Formula; System; Theory; Remark; Result
clean (110) facet of W; "reaction HfCp2Me2 → Hf(C5H5)2Me* + Me* (HfCp2Me2 = bis(cyclopentadienyl)dimethylhafnium) at a full inhibitor layer of 3-hexyne (bound by hexyne → C6H9* + ½ H2; 3.4 per nm²), in-plane cell area 1.48 nm²"; rev-vdW-DF2//r²SCAN+rVV10; "not checked against measurements; a product has no bond to the surface, and might desorb"; reaction energy from the separated reactants to the adsorbed products 1.14 eV
the reaction MoOCl4* → MoCl4* + O* on Si-terminated Mo3Si(110); -; optB88-vdW//rev-vdW-DF2; this method puts whole depositions too far uphill; ΔE_r (each adsorbed species calculated separately) -0.12 eV
SiHN(C(CH3)(NCH3))(CH3)* + H* formation from SiH2N(C(CH3)(NCH3))(CH3)* on (110)-oriented, Ru/Si-terminated RuSi in its CsCl-type phase; -; optB88-vdW//rev-vdW-DF2; not checked against measurements; ΔE_r (each adsorbed species calculated separately) 0.17 eV
detachment of N(CH3)2 from the Mo adatom of Mo(N(CH3)2)* on Mo(321), with N(CH3)2 remaining on the surface; -; optB88-vdW//rev-vdW-DF2; this method puts whole depositions too far uphill; ΔE_r (each adsorbed species calculated separately) -0.38 eV
hydroxylated α-cristobalite SiO2(101) (single silanols, 4.9 OH/nm²); "reaction O-AlEt2* + NH2 → O-AlEt(CH2CH2)* + NH3 (hydrogen abstraction by a radical; following O-H* + AlEt3 → O-AlEt2* + C2H6; the grafted Al is bonded to one O and one OH of the surface), A_cell = 1.63 nm²"; rev-vdW-DF2//r²SCAN+rVV10; not checked against measurements; "ΔE from infinitely separated reactants to infinitely separated products -0.60 eV; energy of the adsorbed products relative to the separated reactants, prior to desorption -1.37 eV; volatile by-product desorption energy 0.76 eV"
C–O bond scission in cyclo[CH(O)CHCHCHCH]* to give C5H5* and O* on Rh(211); -; rev-vdW-DF2; not checked against measurements; ΔE_r (each adsorbed species calculated separately) -0.91 eV
ligand dissociation Al(CH3CH(CH2)CH3)2Cl(ad) → Al(CH3CH(CH2)CH3)Cl(ad) + CH3CH(CH2)CH3(ad) on RuAl(100) (Al-terminated); -; optB88-vdW//rev-vdW-DF2; this method puts whole depositions too far uphill; ΔE_r (each adsorbed species calculated separately) 0.27 eV
c-C5(ads) → CCCCC(ads) on Ru(10-15); ring-C5: a ring of bare carbon atoms; RPBE//rev-vdW-DF2; not checked against measurements; ΔE_r (each adsorbed species calculated separately) -1.76 eV